Calculated properties

formula  space group  system  theory  ionization potential [eV]
Mg$_3$SSe$_2$  Immm, no. 71  (100)-oriented surface, t$_{film}$ = 9.5 Å  r2SCAN meta-GGA  5.07
TaMoReSe$_6$  -  freestanding sheet  r2SCAN meta-GGA  5.31